{"formula": "FeCoF₂Cl₂", "sg": "#65", "xc": "MACE-MPA-0 (machine-learned potential)", "volume [Å³ per atom]": 17.5}
{"formula": "SiTa", "sg": "#119", "xc": "PET-MAD-S 1.6 (machine-learned potential)", "volume [Å³ per atom]": 16.6}
{"formula": "La2PdCuSb4", "sg": "P-4m2", "xc": "PET-MAD-S 1.6 (machine-learned potential)", "volume [Å³ per atom]": 25.3}
{"formula": "Ge2Bi2Te5", "sg": "Cm", "case": "+2% biaxial strain in the (100) plane", "xc": "DFT-PBE", "volume [Å³ per atom]": 34.8}